r2SCAN+rVV10 run on Si₂H₆ adsorbate on the clean (111) surface of palladium, coverage 0.95 per nm², reacted: split into 2 × SiH (on Pd) and 4 × H (on Pd), 4 Si-H and 1 Si-Si bonds opened finished: change in work function on adsorption (ΔΦ) = -0.46 eV
rev-vdW-DF2 run on TiI₄ adsorbed on the Al-terminated Al₃Ti(110) surface pre-covered by 17.9 Ti nm⁻², surface cell area 1.4 nm² (remark: the program warned about an electronic state; it may split as it lands) finished: ΔΦ_ads = 0.13 eV, largest harmonic frequency of the adsorbed species = 186 cm⁻¹